DFT results

Zn$_{2}$SnGeS$_{6}$ (R3) | HSE06+D3 | E$_{mix}$ (ref. ZnGeS$_{3}$ and ZnSnS$_{3}$, both R-3) 7.166 meV atom⁻¹